First-principles data

With PBE0, we obtain for AlYO3 (P3m1) a calculated VBM–CBM gap of 5.3 eV.

With DFT (PBEsol), we obtain for Cd2BiCl (R3m) a calculated VBM–CBM gap of 0.0 eV.